Computed values

Q: What does Boltzmann equation in PET-MAD, on a structure that the potential relaxed and DFT didn't give for CaScHf2Ni2CuSn2Sb2 (R3m) (temperature: 300)?
A: The mean lattice thermal conductivity at 300 K by the Boltzmann equation in a learned potential is 4.02 W/(m K), the lattice thermal conductivity in its best direction at 300 K by the Boltzmann equation in a learned potential is 5.02 W/(m K), the lattice thermal conductivity in its worst direction at 300 K by the Boltzmann equation in a learned potential is 2.03 W/(m K), the ratio of the best direction's lattice thermal conductivity to the worst's at 300 K by the Boltzmann equation in a learned potential is 2.47, the mean lattice thermal conductivity with one isotope of each element at 300 K by the Boltzmann equation in a learned potential is 4.06 W/(m K) and the mean width of the phonons, as a share of their frequency, at 300 K by the Boltzmann equation in a learned potential is 0.95 %.